Calculated properties

transition-state theory on rev-vdW-DF2//r²SCAN+rVV10 gives the reaction Mo(MeCp)(CO)2(NO) → O* + C8H7MoNO2* (Mo(MeCp)(CO)2(NO) = dicarbonyl(methylcyclopentadienyl)(nitrosyl)molybdenum) at a full inhibitor layer of acetylacetone (enol) (bound by Hacac → C5H7O2* + ½ H2; 3.4 per nm²), less one molecule per cell, on bare TiN(100) (1.78 nm² cell, gas at 10 Pa) (remark: not checked against measurements; from a constrained structure, not a true saddle; the rate leaves out the wait in a deeper state, so may be far too fast; the top may be a constrained point on the way into the layer; with estimated vibrations) a log10 of the net rate per site in s⁻¹, ignoring competing reactions (150 °C) of -6.6.
rev-vdW-DF2//r²SCAN+rVV10 gives the reaction O-[C3H9Si]* + Y(MeCp)3 → O-Y(MeCp)2* + [C3H9Si]MeCp (Y(MeCp)3 = tris(methylcyclopentadienyl)yttrium) at a full inhibitor layer of (dimethylamino)trimethylsilane (bound by SiMe3(NMe2) + H* → SiC3H9* + C2H7N; 2.5 per nm²), less one molecule per cell, on amorphous HfO₂ with 6.7 OH/nm² (slab cell with a surface area of 1.19 nm²) (remark: not checked against measurements; one patch of a glass that a learned potential made) a reaction energy (from the separated reactants to the adsorbed products) of 0.35 eV and a reaction energy (from the separated reactants to the separated products) of 0.96 eV.
transition-state theory on rev-vdW-DF2//r²SCAN+rVV10 predicts that the reaction [C4H9S]* + Ru(tmm)(CO)3 → [C4H9S]Ru(tmm)(CO)2* + CO (Ru(tmm)(CO)3 = tricarbonyl(trimethylenemethane)ruthenium) at a full inhibitor layer of butanethiol (bound by BuSH → C4H9S* + ½ H2; 6.1 per nm²), less one molecule per cell, on clean (111) surface of copper (at a gas pressure of 10 Pa, in a 1.48 nm² simulation cell) (remark: not checked against measurements; a higher saddle may lie on the way; from a constrained structure, not a true saddle; with estimated vibrations) has a log10 of the net rate per site in s⁻¹, ignoring competing reactions (150 °C) of -33.2, a log10 of the net rate per site in s⁻¹, ignoring competing reactions (250 °C) of -27.1 and a log10 of the net rate per site in s⁻¹, ignoring competing reactions (350 °C) of -22.9.
r²SCAN+rVV10 gives the reaction O-H* + CoCp(CO)2 → O-Co(CO)2* + CpH (CoCp(CO)2 = dicarbonyl(cyclopentadienyl)cobalt) at a full inhibitor layer of bis(dimethylamino)dimethylsilane (bound by SiMe2(NMe2)2 + H* → SiC4H12N* + C2H7N; 2.1 per nm²) on amorphous SiO₂ with 4.1 OH/nm² (slab cell with a surface area of 1.45 nm²) (remark: one patch of a glass that a learned potential made; the slab has a lower form) a Bader charge of the reacting O atom at the transition state of -1.51 e, a Bader charge of the reacting H atom at the transition state of 0.40 e, a Bader charge of the reacting Co atom at the transition state of 0.80 e and a Bader charge of the reacting C atom at the transition state of -0.17 e.
r²SCAN+rVV10 predicts that the reaction ZrCp(NMe2)3 → C11H22N3Zr* + H* (by C-H scission; ZrCp(NMe2)3 = (cyclopentadienyl)tris(dimethylamido)zirconium) at a full inhibitor layer of (dimethylamino)trimethylsilane (bound by SiMe3(NMe2) → SiC5H14N* + ½ H2; 2.0 per nm²), less one molecule per cell, on clean (110) surface of tungsten (slab cell with a surface area of 1.48 nm²) (remark: not checked against measurements) has a reaction energy (from the separated reactants to the adsorbed products) of -2.63 eV.
transition-state theory on r²SCAN+rVV10 predicts that the reaction Hf(NMe2)4 → C8H23HfN4* + H* (by C-H scission; Hf(NMe2)4 = tetrakis(dimethylamido)hafnium) at a full inhibitor layer of 1,2-ethanedithiol (bound by ethanedithiol → C2H5S2* + ½ H2; 3.2 per nm²) on clean (0001) surface of ruthenium (at a gas pressure of 10 Pa, in a 1.57 nm² simulation cell) (remark: not checked against measurements; the inhibitors move aside, over an unknown barrier; with estimated vibrations) has a log10 of the prefactor of the reaction from the adsorbed state in s⁻¹ (250 °C) of 8.6.